First-principles data

| Formula | Theory | Remark | Maximum atom-resolved spin moment [μ_B] | lab value |
|---|---|---|---|---|
| magnetite (iron(II,III) oxide) | AM05 | doubtful: the run may have ended in a false, metastable or unconverged electronic or spin state | 3.765 | ordered moment 4 μB (powder, for Fe, 298 K, A (tetrahedral) site, room temperature uncertain) |